Cd2AuGaTe4 (I-42m), temperature: 300, bands: hse06, carriers: electrons, doping: 19
functional: strained cells' levels (r2SCAN, without spin-orbit coupling)
electron deformation potential: 6.1 eV

HfZrCo2Sb2 (P-4m2)
functional: DFT-r2SCAN
modulus of rigidity (G): 89 GPa
E-modulus: 222 GPa

Sc4Rh3Ir (100) (P4/mmm)
functional: DFT-r2SCAN
surface energy σ: 1.88 J/m^2

W2Tc5Ge2 (I4mm)
functional: DFT-r2SCAN
modulus of rigidity (G): 117 GPa
E-modulus: 307 GPa

Cs4MgBi2 (Pbca), temperature: 300
functional: Boltzmann equation in r2SCAN
average relative linewidth ⟨Γ/ω⟩ at room temperature from the r2SCAN phonon Boltzmann equation: 9.36 %

Fe3Sn (221) (Pm-3m)
functional: DFT-r2SCAN
surface energy σ: 1.53 J/m^2

AcCdPO (R-3m)
functional: DFT-r2SCAN
net magnetic moment μ: 0.00 Bohr magnetons per atom

antimony arsenide (Pnma)
functional: r2SCAN+rVV10
mass per unit volume: 6.16 g/cm^3
E_coh: 2.91 eV per atom
N(EF): 0.044 per eV per atom
measured: SbAs (allemontite, R-3m): density 6.277 g/cm³ (calculated from lattice constants, X-ray density)